- bond-breaking step CH₃OH* → CH₂OH* + hydrogen adatom on iridium (211) with a preadsorbed CO density of 9.1 nm⁻², supercell area of 1.09 nm²: rev-vdW-DF2 (remark: not checked against measurements; the layer rearranges into a higher form than its reference, and a lower one may exist) reaction energy with each species adsorbed separately 0.29 eV
- 4H-SiC in P6₃mc, #186, Mg incorporated on the Si sublattice next to vanadium incorporated on the Si sublattice, 4H polytype, charge +1, spin 1, on the hexagonal site of Si and the quasi-cubic site of Si, about Cs symmetry, nucleus: C with 3 Si at 1.85 to 1.86 Å and 1 Mg at 2.16 Å, 3.41 Å from the atom with the most spin: hybrid DFT (HSE06) principal ¹³C hyperfine coupling constant of smallest magnitude 2.99 MHz, middle principal component of the carbon-13 HFC tensor (ordered by magnitude) 4.16 MHz, largest-magnitude principal value of the ¹³C hyperfine tensor 53.6 MHz, core contribution to A_iso(¹³C) -19.7 MHz